{"formula": "ZnS", "sg": "F-43m", "case": "γ-line for a rigid shift of 1/6[11-2] on the (111) plane, in the glide set, with 10×10²⁰ free holes per cm³", "xc": "LDA on r²SCAN geometries", "remark": "not checked against measurements", "unstable stacking fault energy (relaxed only along the normal) [mJ/m²]": 818, "fault energy after the whole slip (relaxed only along the normal) [mJ/m²]": 17.9}
{"formula": "BeCu", "sg": "Pm-3m", "case": "[001](110) slip", "xc": "LDA on r²SCAN geometries", "remark": "not checked against measurements", "unstable stacking fault energy (relaxed only along the normal) [mJ/m²]": 1279}
{"formula": "SiC", "sg": "P6_3mc", "case": "γ-line for a rigid shift of 1/3[1-100] on the (0001) plane, in the glide set", "xc": "LDA on r²SCAN geometries", "remark": "not checked against measurements", "unstable stacking fault energy (relaxed only along the normal) [mJ/m²]": 3083, "fault energy after the whole slip (relaxed only along the normal) [mJ/m²]": -39.6}
{"formula": "PdSi", "sg": "Pnma", "case": "slip by [001] on (010), between atomic planes 1.72 Å apart, axes b < a < c", "xc": "RPBE on r²SCAN geometries", "remark": "not checked against measurements", "unstable stacking fault energy (relaxed only along the normal) [mJ/m²]": 1127}
{"formula": "Ag3Sn", "sg": "Pmmn", "case": "slip by [100] on (010), between atomic planes 2.40 Å apart, axes b < c < a", "xc": "r²SCAN", "remark": "not checked against measurements", "unstable stacking fault energy (relaxed only along the normal) [mJ/m²]": 391, "fraction of the slip at the energy's maximum (relaxed only along the normal)": 0.27, "greatest restoring stress (relaxed only along the normal) [GPa]": 3.87}
{"formula": "AlN", "sg": "P6_3mc", "case": "γ-line for a rigid shift of 1/3[1-100] on the (0001) plane, in the glide set, under 3% compressive strain along the plane's normal, counting the work against that constant stress", "xc": "LDA on r²SCAN geometries", "remark": "not checked against measurements", "unstable stacking fault energy (relaxed only along the normal) [mJ/m²]": 2807, "fault energy after the whole slip (relaxed only along the normal) [mJ/m²]": 304}
{"formula": "Ru", "sg": "Fm-3m", "case": "slip by 1/6[11-2] on (111), under 2% tensile biaxial strain in the plane", "xc": "RPBE on r²SCAN geometries", "remark": "not checked against measurements", "unstable stacking fault energy (relaxed only along the normal) [mJ/m²]": 451, "fault energy after the whole slip (relaxed only along the normal) [mJ/m²]": -654}
{"formula": "Ge", "sg": "P6_3/mmc", "case": "γ-line for a rigid shift of 1/3[-12-10] on the (10-10) plane, between atomic planes 1.15 Å apart, between its closer planes", "xc": "HSE06 on r²SCAN geometries", "remark": "not checked against measurements; the cell has little or no gap", "unstable stacking fault energy (also relaxed sideways) [mJ/m²]": 1841}
{"formula": "GaP", "sg": "F-43m", "case": "slip by 1/2[1-10] on (111), in the shuffle set, under 2% compressive biaxial strain in the plane", "xc": "r²SCAN", "remark": "not checked against measurements", "unstable stacking fault energy (relaxed only along the normal) [mJ/m²]": 1545, "fraction of the slip at the energy's maximum (relaxed only along the normal)": 0.5, "greatest restoring stress (relaxed only along the normal) [GPa]": 13.71}
{"formula": "Al", "sg": "Fm-3m", "case": "γ-line for a rigid shift of 1/6[11-2] on the (111) plane, under 2% compressive biaxial strain in the plane", "xc": "LDA on r²SCAN geometries", "remark": "not checked against measurements", "unstable stacking fault energy (relaxed only along the normal) [mJ/m²]": 169, "fault energy after the whole slip (relaxed only along the normal) [mJ/m²]": 131}
{"formula": "V", "sg": "Im-3m", "case": "γ-line for a rigid shift of 1/2[1-11] on the (110) plane", "xc": "LDA on r²SCAN geometries", "remark": "not checked against measurements", "unstable stacking fault energy (relaxed only along the normal) [mJ/m²]": 757}
{"formula": "AlNi", "sg": "Pm-3m", "case": "[001](110) slip, under 3% tensile strain along the plane's normal, counting the work against that constant stress", "xc": "LDA on r²SCAN geometries", "remark": "not checked against measurements", "unstable stacking fault energy (also relaxed sideways) [mJ/m²]": 641}
{"formula": "Hf", "sg": "P6_3/mmc", "case": "γ-line for a rigid shift of 1/3[1-100] on the (0001) plane, under 3% compressive strain along the plane's normal, counting the work against that constant stress", "xc": "LDA on r²SCAN geometries", "remark": "not checked against measurements", "unstable stacking fault energy (relaxed only along the normal) [mJ/m²]": 445, "fault energy after the whole slip (relaxed only along the normal) [mJ/m²]": 364}
{"formula": "ZnO", "sg": "P6_3mc", "case": "γ-line for a rigid shift of 1/3[2-1-10] on the (0001) plane, in the shuffle set", "xc": "LDA on r²SCAN geometries", "remark": "not checked against measurements", "unstable stacking fault energy (relaxed only along the normal) [mJ/m²]": 1139}
{"formula": "ZnTe", "sg": "F-43m", "case": "γ-line for a rigid shift of 1/2[1-10] on the (110) plane", "xc": "PBEsol on r²SCAN geometries", "remark": "not checked against measurements", "unstable stacking fault energy (also relaxed sideways) [mJ/m²]": 661}
{"formula": "CoSi2", "sg": "Fm-3m", "case": "slip by 1/2[1-10] on (111), between atomic planes 1.54 Å apart, under 3% compressive strain along the plane's normal, counting the work against that constant stress", "xc": "r²SCAN", "remark": "not checked against measurements", "unstable stacking fault energy (also relaxed sideways) [mJ/m²]": 1422, "fraction of the slip at the energy's maximum (also relaxed sideways)": 0.5}